Calculated properties

When BaB2SiO6 (No. 148) is calculated with GGA-PBEsol, the Debye temperature from elastic wave velocities is 548.1 K.